DFT results

| Formula | Space group | Functional | Result |
|---|---|---|---|
| monoclinic Ag2GaSn | P21/m | DFT (r2SCAN) | Ag 4d PDOS at EF (states/eV/Ag atom) 0.056; Ga 4s PDOS at EF (states/eV/Ga atom) 0.10; Ga 4p PDOS at EF (states/eV/Ga atom) 0.33; Sn 5s PDOS at EF (states/eV/Sn atom) 0.083; Sn 5p PDOS at EF (states/eV/Sn atom) 0.43 |
| tetragonal LaPtAlN | P4/nmm | DFT (r2SCAN) | atomic volume 17.5 Å3/atom |
| rhombohedral Hf | R-3m | DFT (r2SCAN) | number of 5d electrons per hafnium atom in filled states 3.0; band center ε_5d − EF of occupied Hf states -1.66 eV |
| BaAgAmSe3 | Cmcm | r²SCAN+rVV10 | unsigned on-site spin magnetic moment (Am, w/ SOC) 5.81 μB; net spin magnetisation including spin-orbit coupling 5.86 μB per formula unit |
| monoclinic Tl5InO4 | C2/m | r²SCAN+rVV10 | average Tl Bader charge 0.61 e; average In Bader charge 1.89 e; average O Bader charge -1.23 e |
| rhombohedral RbNaCa2Cl6 | R3 | hybrid DFT (HSE06) | theoretical band gap Eg 6.70 eV |
| orthorhombic Sc2TiNi2 | Immm | DFT (r2SCAN) | interband part of Im ε(ω) at a photon energy of 3 eV 14; interband part of Im ε(ω) at a photon energy of 5 eV 5.9 |
| trigonal Ba2Pd4AlSn | P-3m1 | DFT (r2SCAN) | intraband plasma frequency 4.76 eV; root-mean-square Fermi velocity 6.52 ×10⁵ m/s; λ × ρ0 15.4 ×10⁻¹⁶ Ω m²; smallest intraband plasma frequency 1.06 eV; ωp,max 5.79 eV; ρλ product along the best axis 10.6 ×10⁻¹⁶ Ω m² |
| triclinic C19H18N2 | P-1 | r²SCAN+rVV10 | formation energy -0.02 eV/atom |
| tetragonal Ca2PdCu3Sn4 | P-4m2 | DFT (r2SCAN) | formation energy -0.40 eV/atom |
| monoclinic Fr3Rb2Br5 | C2/m | hybrid DFT (HSE06) | theoretical band gap Eg 5.17 eV |
| triclinic RbNpH2Cl8 | P-1 | r²SCAN+rVV10 | formation energy -1.54 eV/atom |